First-principles data

formula & space group & system & method & remark & result \\
\hline
Sn$_2$CuLa$_8$ & P$\bar{1}$ & (010) surface, 12.9 Å thin film & DFT-PBEsol & - & surface formation energy 0.95 J/m^2 \\
SnZrBa$_2$O$_6$ & I4/mmm & S dopant on an O site (S$_{\mathrm{O}}$), 1 of 18 replaced & DFT-PBEsol & - & substitutional energy 3.71 eV \\
Rb2PbCd2Se4 & C2/m & - & rSCAN & doubtful: it includes the strain energy of another functional's geometry & heat of formation -0.96 eV atom⁻¹ \\
AlFe$_2$Mn & I4/mmm & In dopant on a Mn site (In$_{\mathrm{Mn}}$), 1 of 8 replaced & N12 & doubtful: the moment doesn't fit the electron count, so bands are partly filled on this k-mesh & net spin magnetic moment per cell 1.52 μB; largest local magnetic moment (spin contribution) 2.063 μB \\